Within PBEsol on HSE06 geometries, Si on Ga's site with added H (charge +2; 1.8 Å into the amorphous InGa3Zn2O8 from the interface; nearest its centre are O at 0.9 Å, H at 1.7 Å and Si at 1.7 Å) in a stack of a-HfO₂-coated a-InGa₃Zn₂O₈ (remark: atoms' shifts narrowly missed their lab check; one small model of the interface; includes a wider rearrangement of the stack) is found to have an initial-state In 3d binding-energy shift caused by the defect (one atom 3.7 Å from the defect's centre) of 0.35 eV, an initial-state O 1s binding-energy shift caused by the defect (one atom 4.3 Å from the defect's centre) of 0.09 eV, an initial-state Ga 2p binding-energy shift caused by the defect (one atom 4.4 Å from the defect's centre) of 0.24 eV, an initial-state O 1s binding-energy shift caused by the defect (one atom 4.5 Å from the defect's centre) of 0.35 eV and an initial-state Zn 2p binding-energy shift caused by the defect (one atom 4.9 Å from the defect's centre) of 0.27 eV.